Sn2Pb3MgS6 (space group P3m1), -1.5% (0001) biaxial strain, out-of-plane dimension fixed; SG4; strain energy Es: 4.528 meV/atom; half-trace of the in-plane stress tensor (compression negative): -2.047 GPa
Sn2Pb4S3Se3 (space group Cm), (100) in-plane biaxial strain of -1.5%; HSE; volume per atom: 27.4 Å3/atom
Cu2Au3 (space group P-3m1), uniaxially strained by +1.2% along [11-20]; GGA-PBEsol (remark: doubtful); strain energy Es: -0.368 meV/atom
Zn3Mg3S5Se (space group P1); GGA-PBEsol; E_form: -1.08 eV/atom
Hg2SiTe4 (space group I-42m); r²SCAN; C33: 34.54 GPa; C44: 19.64 GPa; Poisson's ratio (Hill): 0.287; polycrystalline longitudinal elastic wave velocity vl: 2.582 km s⁻¹; S-wave velocity of the polycrystalline material: 1.412 km s⁻¹; elastic Debye temperature θD: 143.7 K
SnIn7Pt4Rh2 (space group Pm); MS-B86bl; calculated bandgap: 0.00 eV
BeTe (space group F-43m), +2.4% uniaxial strain along [110], other dimensions held; GLLB-SC; effective mass of electrons: 0.37 m0
NiPdPt2Si4 (space group Pm); r²SCAN; volume per atom: 14.3 Å3/atom
BaPd2Sb2 (space group I4/mmm), +1.2% uniaxial strain along [100]; GGA-PBEsol; volume per atom: 24.3 Å3/atom
Co4FeCr3 (space group I4/mmm); MEAM (force field); volume per atom: 11.3 Å3/atom
Fe6AlSnC2 (space group Fm-3m); HISS; density of states within about 0.2 eV of the Fermi energy: 0.281 states/eV per atom; spin polarization P close to the Fermi level: -61.53 %; largest single-site spin moment (m_max): 2.268 μB
Zn4S3Te (space group Pm); Stillinger-Weber (force field); lowest zone-center optical phonon frequency (negative if imaginary): 80.57 1/cm